CH3CH2I* dissociation to C2H5* + I* on CH2CHCHCH2/Ru(0001) with 2.0 CH2CHCHCH2 species/nm² (1.02 nm² cell) was studied in rev-vdW-DF2 (remark: not checked against measurements), where its reaction energy (each species adsorbed separately) equals -1.66 eV.
H transfer to the surface, BHOC(CF3)(CHC(CF3)(O))* → BOC(CF3)(CHC(CF3)(O))* + H*, on Ir(100) was studied in r²SCAN+rVV10//rev-vdW-DF2 (remark: not checked against measurements), where its reaction energy (each species adsorbed separately) equals -1.02 eV.
Within rev-vdW-DF2, formation of cyclo[CCCCHCHCH]* and H* from cyclo[CCCHCHCHCH]* on the Rh(100) facet (remark: not checked against measurements) is found to have a reaction energy (each species adsorbed separately) of 1.18 eV.
the reaction hfac* → CF2C(O)CHC(CF3)O* + F* on Al/Cu-terminated θ-CuAl2(101) (hfac: hexafluoroacetylacetonate) was studied in RPBE//rev-vdW-DF2 (remark: not checked against measurements; the surface itself rearranges), where its reaction energy (each species adsorbed separately) equals -1.88 eV.
the reaction MoCp2Cl* + AlH3Cl* → MoHCp2Cl* + AlH2Cl* on Mo(110) was studied in rev-vdW-DF2 (remark: this method puts whole depositions too far uphill; an adsorbate's ring lies on the surface, and has nearly left its metal; a bond is so stretched that an adsorbate may be little more than its pieces), where its reaction energy (each species adsorbed separately) equals -0.50 eV.